DD-PBE0 on HSE06 geometries run on monoclinic hafnium(IV) oxide (P21/c), interstitial B, charge +2, spin 1/2, about C1 symmetry, nucleus: Hf with 7 O at 2.01 to 2.32 Å, 4.5 Å from the atom with the most spin (remark: this charge is never the stable one) finished: net spin within the atom's Voronoi cell = 0.010 electrons
PBEsol on HSE06 geometries run on 4H-carborundum (P63mc), Co-for-Si substitution, 4H polytype, charge 0, spin 1/2, on the hexagonal site of Si, about Cs symmetry, nucleus: Si with 4 C at 1.88 to 1.90 Å, 3.08 Å from the atom with the most spin, mean of 2 alike (remark: may be spin-contaminated) finished: net spin within the atom's Voronoi cell = 0.003 electrons
PBEsol on HSE06 geometries run on diamond cubic elemental silicon, substitutional Fe impurity, charge -1, spin 5/2, about Td symmetry, nucleus: Si with 4 Si at 2.34 to 2.36 Å, 3.86 Å from the atom with the most spin, mean of 12 alike (remark: not a gapped ground state in this method) finished: net spin within the atom's Voronoi cell = 0.037 electrons
r2SCAN on HSE06 geometries run on low quartz (silicon(IV) oxide), N-for-O substitution adjacent to an Al-for-Si substitution, charge 0, spin 1, about C1 symmetry, nucleus: Si with 3 O at 1.59 Å and 1 N at 1.77 Å, 1.77 Å from the atom with the most spin finished: net spin within the atom's Voronoi cell = 0.001 electrons
PBEsol on HSE06 geometries run on β-Si3N4 (P63/m), C on N's site next to C on N's site, charge -1, spin 1/2, on the N site with 3 Si at a mean 1.73 Å and the N site with 3 Si at a mean 1.73 Å, about C3h symmetry, nucleus: Si with 3 N at 1.74 to 1.76 Å and 1 C at 1.78 Å, 1.78 Å from the atom with the most spin, mean of 6 alike (remark: this charge is never the stable one) finished: net spin within the atom's Voronoi cell = 0.017 electrons